Computed values

According to HSE, a Fe interstitial defect in hexagonal GaN (+1 charge state with 3 unpaired e⁻) has an iron–gallium separation for the 4th to 6th closest neighbouring gallium atoms of 2.52 Å and a Fe–Ga stretching force constant for the 4th to 6th nearest Ga atoms of 4.0 eV/Å².